Simulation summary

Compound; Space group; Theory; Calculated smallest valence-to-conduction band gap at the same k-point [eV]
AlBIn2P4; Cm; HSE06@PBE; 0.890